Computed values

## Cu$_{2}$MgGeSe$_{4}$ [I$\bar{4}$2m], at T = 300 K
r2SCAN results
median phonon mean free path for heat conduction: 120 nm
median group velocity of heat-carrying phonons: 2.2 km/s
median lifetime of the phonons responsible for heat conduction: 52 ps